Simulation summary

Compound & Space group & System & Theory & Remark & Result \\
\hline
low-density amorphous InGaZnO4 (5.24 g/cm³) & - & Ga atom (neighbours O at 1.79, 1.81 and 1.85 Å; H at 1.69 Å; nearest metal Ga at 3.02 Å; 1.69 Å from the defect) at an O vacancy holding one H (charge -1; as H on metal; the missing O was bonded to 2 Ga and 1 Zn; nearest metals Ga at 1.7 Å, Ga at 1.8 Å, Zn at 3.1 Å, Zn at 3.3 Å and In at 3.4 Å) & HSE06 on r²SCAN geometries & such values missed their lab check; a learned potential made the glass; metals trap two of the electrons, and in HSE06 such forms are almost never as stable as charge +1 & gallium-71 quadrupolar coupling C_Q -16.1 MHz; EFG asymmetry parameter η 0.76 \\
H-covered Si(111) surface, apart from the reacting sites & - & reaction Br* + H* → HBr(g) (recombinative desorption) at two neighbouring top atoms (Si-Br and Ge-H), lateral cell area of 1.15 nm² & HSE06-D3(BJ)//r²SCAN+rVV10 & r2SCAN+rVV10 missed its lab check on barriers; a state with two lone dangling bonds may have a lower, spin-polarized form; the saddle may be that of another motion & forward activation energy 2.69 eV; reverse activation energy from the adsorbed products 0.05 eV; overall energy barrier including desorption (largest rise from any state to a later one) 3.06 eV \\
OH-terminated amorphous SiO2 (4.1 OH nm⁻²) & - & inhibitor layer of octylphosphonic acid (bound by OctPO3H2 + OH* → PC8H18O3* + H2O), slab cell with a surface area of 1.45 nm² & r²SCAN+rVV10 & this method missed its lab check on layers' densities and losses; one patch of a glass that a learned potential made; the slab has a lower form & saturation packing density, limited by available sites or by a loss of over 0.6 eV in energy gain relative to the first molecule 4.1 molecules per nm² \\
zinc oxide (ZnO) & - & pair made of nitrogen at the oxygen position and an oxygen monovacancy, charge +2, spin 1/2, about Cs symmetry, nucleus: O with 4 Zn at 1.89 to 2.01 Å, 3.24 Å from the atom with the most spin, mean of 2 alike & DFT-HSE06 & - & smallest-magnitude principal value of the ¹⁷O hyperfine tensor 1.50 MHz; principal component of A(¹⁷O) with the second-largest magnitude 1.69 MHz; oxygen-17 hyperfine interaction tensor eigenvalue farthest from zero -5.78 MHz; core-polarisation term of the isotropic ¹⁷O HFCC 1.81 MHz \\
gaseous HfO & - & name: hafnium monoxide & ωB97M-V//ωB97X-D3(BJ) & - & change in cation energy upon geometry optimization from the neutral structure -0.04 eV; anion relaxation energy (E_relaxed − E_neutral geometry) -0.06 eV \\
Al at the Σ7(321)[-111] symmetric tilt GB in fcc Cu & - & solute coverage 1.05 atoms/nm² & DFT-PBEsol & the same calculation in r2SCAN missed its lab check & impurity segregation energy at its preferred segregation site, relative to its preferred site in bulk copper (negative if bound) -0.18 eV \\
α-AlF3(11-20) & - & reaction AlH2* + F* → Al vacancy + AlH2F(g) at a top Al atom (originally bonded to 5 F), A = 1.39 nm² per surface cell & HSE06-D3(BJ)//r²SCAN+rVV10 & not checked against measurements & ΔE_des of the etch product 3.35 eV \\
RuAl (110) surface, bare before adsorption, with 16.0 × 10¹⁴ F atoms/cm² adsorbed & - & reaction F(g) → F(surface), A = 1.00 nm² per surface cell & r²SCAN+rVV10 & this method missed its lab check; a rebuilt layer, which a real surface needn't reach; r2SCAN+rVV10's magnetism here may be an artefact & mean reaction energy between zero coverage and this coverage -5.14 eV \\
OH-terminated amorphous HfO2 (6.7 OH nm⁻²) & - & reaction O-H* + HfCp2Cl2 → O-Hf(C5H5)Cl2* + CpH (HfCp2Cl2 = dichlorobis(cyclopentadienyl)hafnium) at a full inhibitor layer of (dimethylamino)trimethylsilane (bound by SiMe3(NMe2) + H* → SiC3H9* + C2H7N; 2.5 per nm²), less one molecule per cell,, slab cell with a surface area of 1.19 nm² & rev-vdW-DF2//r²SCAN+rVV10 & not checked against measurements; one patch of a glass that a learned potential made; other bonds change too & reaction energy with the products still adsorbed, referenced to the separated reactants 0.13 eV; reaction energy between isolated reactants and isolated products -0.32 eV \\
Co(CO)2(NO)(ads) → Co(CO)2(ads) + NO(ads) on mixed-terminated (Al/Co) CoAl(110) & - & - & harmonic transition-state theory on rev-vdW-DF2 & this method missed its lab check on barriers & log10 k_fwd (s⁻¹) at 200 °C 3.1; log10 k_fwd (s⁻¹) at 300 °C 4.7; log10 k_fwd (s⁻¹) at 400 °C 5.8; log10 of the reverse rate coefficient in s⁻¹ per surface site at 300 °C, for unit coverages of the reacting species 4.2 \\
H/Ge(100)-(2×1) (1 ML, one H per dimer atom) & - & C atom (in C6H18HfN3; bonded to 3 H and N; one of 6 alike) of the adsorbed product of the step Ge-H* + Hf(NMe2)4 → Ge-Hf(NMe2)3* + HNMe2, at a coverage of 0.78/nm² & PBEsol ΔSCF on r²SCAN+rVV10 geometries & its lab check passed, but had no case like this; the product may have lower forms & C 1s XPS binding energy referred to the vacuum level of the surface before adsorption and calibrated to a single measured peak 290.84 eV \\
[Ru(cyclo-CCHCHCHCH)(CH3)(CO)2] adsorbed on the (0001) surface of ruthenium & - & - & rev-vdW-DF2 & - & Bader net charge Q_ads -1.00 e; work-function difference between the surface with and without the adsorbate, one adsorbate per 1.59 nm² -0.29 eV; largest harmonic frequency of the adsorbed species 3100 cm-1 \\
rutile-type TiO2 with 1 Si substituted for Ti per 8 formula units & - & (001)-oriented film under 0% epitaxial strain, C2/m symmetry, axes of the ideal rutile cell, a ≤ b & r²SCAN+rVV10 & this method missed its lab check; r2SCAN+rVV10 missed a lab check of how strain shifts anatase's soft mode; undoped rutile TiO2 comes out much too soft & soft TO mode frequency for E ∥ a 171 cm-1; soft TO mode frequency for E ∥ b 171 cm-1; soft-mode frequency (E ∥ c) 125 cm-1; proportion of the ionic dielectric response along a arising from the soft phonon 0.24; soft-mode fraction of the ionic dielectric constant along b 0.24; fraction of the c-axis ionic permittivity due to the soft mode 0.37 \\
alpha-alumina & R-3c, #167 & carbon at the oxygen position, charge 0, spin 1, about C2 symmetry, nucleus: O with 4 Al at 1.85 to 1.98 Å, 2.72 Å from the atom with the most spin, mean of 2 alike & DFT-HSE06 & - & l = 1 component of the spin population in the atom's PAW sphere 0.023 electrons \\
pristine Mo(110) & - & Cl atom (bonded to 3 Mo of the surface; one of 2 alike) of reacted BCl3 (split into BCl (on Mo) and 2 × Cl (on Mo)), at a coverage of 0.89/nm² & r²SCAN ΔSCF on r²SCAN+rVV10 geometries & its lab check passed, but had no case like this; other products may be lower & Cl 2p3/2 core-electron binding energy (CEBE) from E_F on a scale anchored to one measured line 199.36 eV \\
interstitial O at the coincidence interface of Si-terminated CoSi2(111) with two sheets of graphene & - & most stable interstitial site, one solute atom per 1.10 nm², matched at 3:7 surface cells, rotated by 10.9°, graphene strained by 0.1% and 0.1% & r²SCAN+rVV10 & not checked against measurements; an idealized interface, with no sites tried inside the graphene & E_segr vs interstitial solute in bulk CoSi2 (<0 = bound) -1.47 eV \\
Si(111):Cl with a single Cl on every topmost Si atom & - & - & r²SCAN on r²SCAN+rVV10 geometries & - & local electronic dielectric constant ε_el (middle of a thin slab, out of plane) 10.8 \\
a-InGaO_x (In:Ga = 1:5) & - & - & DFT-r2SCAN & a learned potential made the glass; sensitive to soft modes & ionic part of the static dielectric constant 8.5 \\
reaction MnS2(g) + e⁻ → MnS⁺(g) + S⁻(g) + e⁻ & - & - & B2GP-PLYP-D3(BJ)//ωB97X-D3(BJ) & not checked against measurements & thermodynamic energy threshold E_thr at 0 K 8.80 eV \\
gaseous WOCl4(NCMe) & - & name: (acetonitrile)tetrachlorooxotungsten & binary-encounter-Bethe (BEB) theory on Hartree-Fock orbitals with an ωB97M-V threshold & not checked against measurements; Hartree-Fock's electronic state may differ from DFT's & electron collisional ionisation rate coefficient in a Maxwellian plasma with kT_e = 2 eV 3.1e-16 m³/s; electron collisional ionisation rate coefficient in a Maxwellian plasma with kT_e = 3 eV 3.2e-15 m³/s; electron collisional ionisation rate coefficient in a Maxwellian plasma with kT_e = 5 eV 2.5e-14 m³/s; electron collisional ionisation rate coefficient in a Maxwellian plasma with kT_e = 10 eV 1.4e-13 m³/s \\
amorphous In-Ga-Zn oxide (In:Ga:Zn = 3:1:1) & - & In atom (bonded to 5 O at 2.10 to 2.20 Å), defect-free, quenched sample 3 & DFT-r2SCAN & such values missed their lab check, which had only other elements; a learned potential made the glass & indium-115 quadrupolar coupling C_Q 334 MHz; EFG asymmetry parameter η 0.40 \\
5-atom aluminum cluster on the (110) surface of tantalum & - & most favorable adsorption geometry found, cluster unreacted with the surface & RPBE & the same calculation in r2SCAN+rVV10 missed its lab check & binding energy per atom relative to isolated adatoms (positive = bound) 0.32 eV; single-atom removal energy, referenced to an isolated adatom on the surface 0.42 eV; energy per atom above the bulk-metal reference -0.47 eV; E_b = (E_slab + n E_atom − E_cluster/slab)/n 3.62 eV; E_3 + E_2 − E_N (adsorbed clusters, N the total number of atoms) 0.61 eV \\
beta-gallium oxide & - & platinum at the gallium position, q = +1 defects on Ga(oct) sites at 1E20/cm³, excl. free-carrier scattering, directional avg. & r²SCAN + T-matrix and Boltzmann transport & this method missed its lab check on dopants that give free carriers; the defect's scattering is probably a little low; probably a little high, from the phonon mesh & relative reduction in κ_ph (300 K) 11 %; defect-induced thermal resistivity at 300 K 6.9 m K/kW \\
Ti(CH3CH(CH2)CH3)Cl3* → TiCl3* + CH3CH(CH2)CH3* on the Al-terminated γ-TiAl(110) surface & - & - & harmonic transition-state theory on optB88-vdW//rev-vdW-DF2 & the same calculation in rev-vdW-DF2 missed its lab check on barriers & log10 k_fwd (s⁻¹) at 200 °C 7.4; log10 k_fwd (s⁻¹) at 300 °C 8.5; log10 k_fwd (s⁻¹) at 400 °C 9.3; log10 of the reverse rate coefficient in s⁻¹ per surface site at 300 °C, for unit coverages of the reacting species 9.7 \\